ordered AlSb0.75As0.25 in I-42m by r2SCAN+rVV10 => density 4.15 g/cm³, crystal binding energy relative to isolated atoms 3.62 eV/atom
Hf5TaC6 in C2/m by r²SCAN => formation energy per atom -1.05 eV/atom
Cu3Hg3Be3Al2BTe12 in I-4 by r²SCAN => G 26 GPa, modulus of elasticity 66 GPa
LiTaO3 in Pnna by HSE => theoretical direct gap E_g^dir 4.71 eV; vs measured: LiTaO3 (R3c): smallest direct gap 4.9 eV (298 K)
Cs2Cu2ThS4(010) slab in Pbam by r²SCAN => surface energy per unit area 0.23 J/m2
HgP6ON10 in C2/m by DD-r2SCANH with spin-orbit coupling => theoretical E_g 4.71 eV
ZnSc(PO4)F2 in Pna2_1 by HSE => theoretical E_g 6.86 eV
Cu2Ti3O7 in P-1 by r²SCAN => formation energy per atom -2.58 eV/atom